First-principles data

## C40 NbSi2 (space group P6422)
MACE-MPA-0 (machine-learned potential) results
E_form: -0.57 eV atom⁻¹
expt.: formation enthalpy -32.1 kcal/mol (298 K)

## indium gallium aluminum phosphide InGaAl2P4 (space group No. 6)
PET-MAD-S 1.6 (machine-learned potential) results
E_form: -0.57 eV atom⁻¹